First-principles data

WMg₂CaO₆ (R3)
functional: DFT (r2SCAN)
mean Bader basin volume V_Bader of Ca: 11.5 Å^3
mean Bader basin volume V_Bader of Mg: 4.8 Å^3
mean Bader basin volume V_Bader of W: 8.7 Å^3
mean Bader basin volume V_Bader of O: 14.2 Å^3